{"compound": "an O vacancy with added 2 H near the interface of amorphous SiO2 on β-Ga2O3(-201)", "system": "1.0 Å into the β-Ga2O3 from interface 1", "method": "r2SCAN", "remark": "one site in one model; the passivant doesn't stay bonded at the defect; includes a wider rearrangement of the stack; not checked against measurements", "binding energy (positive if bound) relative to 2 free H atoms (Fermi level at the VBM of β-Ga2O3) [eV]": 8.08}
{"compound": "a Si vacancy with added 2 H near the interface of HfO2/SiO2 on Si0.75Ge0.25(001) strained to Si", "system": "3.1 Å into the Si0.75Ge0.25 from interface 1, the upper (001) face of Si0.75Ge0.25 against SiO2", "method": "HSE06", "remark": "one site in one model; not checked against measurements", "binding energy of 2 H relative to free atoms (positive = bound), in charge state 0 before and after [eV]": 6.42, "binding energy relative to 2 atomic H (positive if bound), E_F = 0 at the Si₀.₇₅Ge₀.₂₅ VBM [eV]": 6.42}
{"compound": "near-interface O vacancy complexed with 2 H atoms at Al₂O₃/GaN(0001)", "system": "GaN(0001)/a-Al₂O₃, Ga face, interface 1, distance 1.1 Å into a-Al₂O₃", "method": "HSE06", "remark": "one site in one model; includes a wider rearrangement of the stack; not checked against measurements", "binding energy of 2 H relative to free atoms (positive = bound), in charge state +1 before and after [eV]": 4.22}
{"compound": "missing nitrogen atom with 2 added hydrogen atoms near the interface of Si₃N₄ with the polar faces of GaN", "system": "GaN(0001)/a-Si₃N₄, Ga face, interface 1, distance 1.5 Å into a-Si₃N₄", "method": "HSE06", "remark": "one site in one model; the defect moves or rebonds away from this site; not checked against measurements", "binding energy of 2 H relative to free atoms (positive = bound), in charge state +1 before and after [eV]": 5.70, "binding energy of 2 H relative to free atoms (positive = bound), in charge state -1 before and after [eV]": 4.75, "energy released on binding 2 free H atoms, E_F at mid-gap of GaN [eV]": 5.70, "energy released on binding 2 free H atoms, E_F = E_CBM of GaN [eV]": 4.75}
{"compound": "an O vacancy with added 2 H near the interface of amorphous SiO2 on amorphous InGaZnO4", "system": "6.3 Å into the amorphous InGaZnO4 from interface 2", "method": "r2SCAN", "remark": "one site in one model; an unsure charge correction; a lower structure may be missing; the passivant doesn't stay bonded at the defect; includes a wider rearrangement of the stack; its depth differs with its charge; not checked against measurements", "binding energy of 2 H relative to free atoms (positive = bound), with the Fermi level at the valence band maximum of amorphous InGaZnO₄ [eV]": 8.98, "total binding energy with respect to 2 isolated H atoms (positive = stable), Fermi level at the middle of the a-InGaZnO₄ band gap [eV]": 7.47, "E_bind(2 H) referenced to free atoms, positive for binding, at E_F = E_C of a-InGaZnO₄ [eV]": 5.96}
{"compound": "a regular Si-Si bond with added 2 H near the interface of SiO2 on Si0.75Ge0.25(001) strained to Si", "system": "1.5 Å into the Si0.75Ge0.25 from interface 1", "method": "r2SCAN", "remark": "one site in one model; includes a wider rearrangement of the stack; its depth differs with its charge; not checked against measurements", "binding energy of 2 H relative to free atoms (positive = bound), in charge state 0 before and after [eV]": 4.07, "binding energy relative to 2 atomic H (positive if bound), E_F = 0 at the Si₀.₇₅Ge₀.₂₅ VBM [eV]": 4.07, "energy released on binding 2 free H atoms, E_F at mid-gap of Si₀.₇₅Ge₀.₂₅ [eV]": 4.07, "energy released on binding 2 free H atoms, E_F = E_CBM of Si₀.₇₅Ge₀.₂₅ [eV]": 4.07}
{"compound": "O vacancy with added 2 H near the interface of Al-doped HfO2/SiO2 on Si(001)", "system": "0.5 Å into the amorphous SiO2 from interface 2, the first interface of SiO2 with HfO2", "method": "r2SCAN", "remark": "one site in one model; not checked against measurements", "binding energy of 2 H relative to free atoms (positive = bound), in charge state 0 before and after [eV]": 4.87, "energy released on binding 2 free H atoms, E_F = E_VBM of Si [eV]": 4.87, "E_b(2 H), free-atom reference, positive if bound, E_F = E_VBM + E_g/2 of Si [eV]": 4.87, "dissociation energy into 2 free H atoms, Fermi level at the CBM of Si [eV]": 4.87}
{"compound": "O vacancy with 2 added H atoms near the amorphous HfO₂/amorphous SiO₂ interface", "system": "5.5 Å from interface 1 on the amorphous HfO₂ side", "method": "r2SCAN", "remark": "one site in one model; a lower structure may be missing; not checked against measurements", "binding energy of 2 H relative to free atoms (positive = bound), in charge state +2 before and after [eV]": 5.71, "total binding energy with respect to 2 isolated H atoms (positive = stable), Fermi level at the middle of the a-HfO₂ band gap [eV]": 5.71}